## GaN, hydrogen interstitial paired with substitutional manganese on the gallium site, charge +1, spin 2, about Cs symmetry, nucleus: Ga with 4 N at 1.92 to 1.99 Å, 2.78 Å from the atom with the most spin
r2SCAN on HSE06 geometries results
quadrupole coupling eQVzz/h of ⁶⁹Ga: 18.2 MHz
net spin on the atom (in its Voronoi cell): 0.005 electrons